DFT results

Compound	Symmetry	Theory	Result
LaBi₃Sc₂Al₂O₁₂	P4̄	DFT (PBEsol)	density ρ 7.779 g cm⁻³; average distance from each atom to its closest neighbor 2.021 Å; a 5.475 Å; unit-cell parameter c 7.847 Å; average nearest-neighbor distance around La (CN = 8) 2.598 Å; average nearest-neighbor distance around Bi (CN = 8) 2.592 Å
TiBr3Cl	P2	PBE+D3(BJ)	density ρ 3.788 g cm⁻³; average distance from each atom to its closest neighbor 2.387 Å; a 6.097 Å; unit cell dimension b 7.635 Å; unit-cell parameter c 6.306 Å; lattice angle β of the conventional cell 105.3 degrees
PdPt₃SiGe₃	I4mm	r2SCAN meta-GGA	density ρ 12.47 g cm⁻³; average distance from each atom to its closest neighbor 2.487 Å; a 4.975 Å; unit-cell parameter c 10.09 Å; average nearest-neighbor distance around Pd (CN = 6) 2.592 Å; average nearest-neighbor distance around Pt (CN = 6) 2.576 Å
Ru-Pt-Ni compound RuPt₃Ni₂	C2/m	DFT (PBEsol)	density ρ 16.64 g cm⁻³; average distance from each atom to its closest neighbor 2.619 Å; a 4.643 Å; unit cell dimension b 8.008 Å; unit-cell parameter c 4.580 Å; lattice angle β of the conventional cell 109.6 degrees